Computed values

N on O's site in amorphous InGaZnO4, mean over sites, Fermi level at the conduction band minimum, against ½N2 and ½O2 / HISS (remark: a learned potential made the glass; not checked against measurements, and a related check on crystals missed) / formation energy (charge +1) 6.36 eV / formation energy (charge -1) 3.68 eV